First-principles data

HgSeTe2Zn2 (I-4m2, #119), neutral vacancy on the tellurium sublattice, 30-atom host supercell by DFT (PBEsol) → calculated largest gap near E_F 0.570 eV, calculated energy separation between the highest filled and lowest empty states 0.570 eV
TaRhCoZn (F-43m) by TM → total magnetic moment per atom 0.25 Bohr magnetons per atom
YScO3 (yttrium orthoscandate) (R3, #146), neutral vacancy on the scandium sublattice (site 2 of 2), 30-atom host supercell by DFT (PBEsol) → net μ_spin per cell 3 μB, largest local spin magnetic moment μ_spin 0.638 μB
C2InPTi4 (P-6m2, #187), scandium at the titanium position (site 2 of 2), substituted fraction x = 1/16 by r²SCAN+D3(BJ)-ATM → near-Fermi-level density of states (DOS, window half-width ≈ 0.4 eV) 0.464 states/eV per atom
ordered Cd0.5Zn0.5Te (Cm, #8), indium at the zinc position (site 3 of 4), substituted fraction x = 1/12 by r2SCAN meta-GGA → a-axis lattice constant 7.799 angstrom, b-axis length 4.502 angstrom, unit-cell edge length c 29.59 angstrom, ⟨d_NN⟩ (dopant site, 4-fold coordination) 2.925 angstrom, ΔV_atom/V_atom 1.608 %
Ge2Si2Ti5W (Cmmm, #65), (100) surface plane, 7.1 Å thin film by r²SCAN+SOC → WF 3.90 eV
CdK2SiTe4 (I-42m, #121), (100) surface plane, 12.7 Å thin film by HSE06 hybrid DFT → E_vac − E_VBM 5.79 eV
SmPdP (P63/mmc), (11-20) surface, 8.3 Å film by DFT (PBEsol) → surface energy γ 1.42 J m-2
Pt2RhZn4 (I4/mmm, #139) by r²SCAN+D3(BJ) → near-Fermi-level density of states (DOS, window half-width ≈ 0.4 eV) 0.267 states/eV per atom
BaGaSbF (P4/nmm) by r²SCAN+D3(BJ)-ATM → near-Fermi-level density of states (DOS, window half-width ≈ 0.4 eV) 0.172 states/eV per atom
BeP2 (beryllium diphosphide) (C2/c, #15), lead at the phosphorus position (site 1 of 5), substituted fraction x = 1/16 by HSE06 hybrid DFT (remark: doubtful) → net μ_spin per cell 0.000 μB, largest local spin magnetic moment μ_spin 0.000 μB
corundum-type diindium trisulfide, (11-20) surface plane, 6.6 Å thin film by HSE12s → calculated electronic band gap 1.90 eV [measured: bulk In2S3 (I41/amd): band gap 2.1 eV]
BeSiSb2 (I-42d) by DFT (PBEsol) → Θ_D (elastic) 333.1 K
SSe2Te3Zn6 (Cm, #8) by HSE06 hybrid DFT → calculated largest gap near E_F 1.374 eV, calculated energy separation between the highest filled and lowest empty states 1.374 eV
H6RuSr2 (Fm-3m, #225), (110) surface plane, 5.3 Å thin film by HSE06 hybrid DFT → calculated lowest direct bandgap 3.158 eV
Fe2Pd5 (C2/c, #15), (001) surface plane, 10.5 Å thin film by EAM (force field) → surface energy γ 1.90 J m-2
HInKSb (R3m, #160), (11-20) surface plane, 13.6 Å thin film by DFT (PBEsol) → electron affinity 2.82 eV
Sr3Ga3Si2SbO14 (P321), Cd substituting for Ga, 1 in 6 by Hartree-Fock → net μ_spin per cell 1 μB, largest local spin magnetic moment μ_spin 0.369 μB
Hf3NiGe2 (Pnma), (100) surface, 10.6 Å film by MVS → near-Fermi-level density of states (DOS, window half-width ≈ 0.2 eV) 0.517 states/eV per atom
C2SbSiTi4 (P-6m2, #187), (11-20) surface plane, 7.8 Å thin film by vdW-DF → WF 3.52 eV
CrGeO4 (I41md, #109) by r²SCAN+rVV10 → calculated electronic band gap 0.00 eV
Cs2SnCl6 (cesium chlorostannate) (P-3m1, #164) by PET-MAD-S 1.6+D3(BJ) (machine-learned potential) → elastic constant C44 3.64 GPa, VRH Poisson's ratio 0.294, isotropic aggregate V_P 2.571 km/s, transverse elastic wave velocity in the polycrystal 1.389 km/s, Θ_D (elastic) 148.0 K
hexagonal hafnium diboride, tellurium at the boron position, substituted fraction x = 1/16 by HSE06 hybrid DFT → substitution energy E_sub 10.31 eV
GaLa3O (R-3m, #166), nitrogen at the oxygen position, substituted fraction x = 1/7 by r2SCAN meta-GGA → a-axis lattice constant 7.092 angstrom, unit-cell edge length c 8.694 angstrom, ⟨d_NN⟩ (dopant site, 6-fold coordination) 2.490 angstrom, ΔV_atom/V_atom 0.505 %